Within r²SCAN ΔSCF on r²SCAN+rVV10 geometries, an N atom (bonded to 2 N) of intact adsorbed benzotriazole on dehydrated amorphous SiO2 with strained, exposed Si sites and 1.4 free OH/nm² (surface coverage 0.69 nm⁻²) (remark: not checked against measurements; one small patch, and a learned potential made the glass; the surface is metastable, as it has a lower form) is found to have an initial-state part of the N 1s shift (relative to N bonded to 2 N in gaseous benzotriazole) of 2.60 eV.
the gas-phase dissociative ionization e⁻ + ScMe3 → ScMe2 + CH3⁺ + 2 e⁻ was studied in B2GP-PLYP-D3(BJ)//ωB97X-D3(BJ) (remark: not checked against measurements), where its 0 K thermochemical limit for the reaction equals 12.64 eV.
An O atom (bonded to 1 In, 2 Ga and 1 Zn; 3.20 Å from the defect) at an O vacancy holding two H (charge +2; as one H on metal and a hydroxyl; the missing O was bonded to 3 In and 1 Ga; nearest metals Ga at 1.7 Å, In at 2.3 Å, In at 2.6 Å, In at 2.9 Å and In at 3.3 Å) in amorphous oxide with a metal composition of In:Ga:Zn = 3:1:1 was studied in LAK on r²SCAN geometries (remark: such values missed their lab check; a learned potential made the glass), where its ¹⁷O quadrupole coupling C_Q (eQV_zz/h) equals 4.31 MHz.
The etch step (*N)2(*NH)SiF + HF(g) → (*N)2SiF2···*NH2 (HF adding across the Si-N back bond (to *NH); biaxially strained by -2%) on β-Si3N4(0001) with 6.0 NH2 and 6.0 NH per nm² (1.44 nm² cell) was studied in r²SCAN+rVV10 (remark: charges from the smooth valence density), where its total QTAIM charge of the gas-derived atoms at the transition state equals -0.26 e and its net charge of the gas-derived atoms from Bader analysis of the adsorbed product state equals -0.35 e.